{"formula": "GaSb", "case": "(1 1 0) facet, thickness t = 6.6 Å", "xc": "PBE+D3(BJ)", "remark": "doubtful: it includes the strain energy of another functional's geometry", "surface energy [J/m²]": 0.66}
{"formula": "cristobalite SiO2", "sg": "P41212", "case": "(0 0 1) facet, thickness t = 5.3 Å", "measured": "SiO2 (amorphous): mean surface energy 0.259 J/m² (296 K, heat of solution)", "xc": "Vashishta (force field)", "surface energy [J/m²]": 0.33}
{"formula": "CdSnAs2", "sg": "R-3m", "case": "(11-20) facet, thickness t = 8.0 Å", "xc": "DFT-LDA", "remark": "doubtful: it includes the strain energy of another functional's geometry", "surface energy [J/m²]": 0.67}
{"formula": "hexagonal close-packed Rh", "case": "(11-20) facet, thickness t = 6.8 Å", "xc": "DFT (PBEsol)", "remark": "doubtful: it includes the strain energy of another functional's geometry", "surface energy [J/m²]": 2.79}
{"formula": "ZrO2", "sg": "P42/nmc", "case": "(100) surface, 7.2 Å film", "measured": "ZrO2 (tetragonal, P42/nmc): mean surface energy 0.9 J/m² (nanostructure, surface enthalpy, nanocrystalline samples, area from XRD crystallite size, oxide melt solution calorimetry)", "xc": "DFT-LDA", "surface energy [J/m²]": 1.43}
{"formula": "antifluorite Mg2Sn", "sg": "Fm-3m", "case": "(110) surface, 11.9 Å film", "xc": "DFT-LDA", "remark": "doubtful: it includes the strain energy of another functional's geometry", "surface energy [J/m²]": 0.73}
{"formula": "hexagonal Na3Sb", "sg": "P63/mmc", "case": "(10-10) surface, 9.3 Å film", "xc": "WC", "remark": "doubtful: it includes the strain energy of another functional's geometry", "surface energy [J/m²]": 0.63}
{"formula": "Ca3S2Se", "sg": "P-6m2", "case": "(11-20) facet, thickness t = 8.0 Å", "xc": "r2SCAN+rVV10", "remark": "doubtful: it includes the strain energy of another functional's geometry", "surface energy [J/m²]": 0.96}